We ran hybrid DFT (HSE06) on Li2TlAlSe4 [I-4] (-2% biaxial strain in the (001) plane) and found that its calculated bandgap is 2.3 eV.
When GeSi7 [R3m] (on the lattice of SnSi7) is calculated with GFN1-xTB (tight binding), the calculated bandgap is 0.5 eV.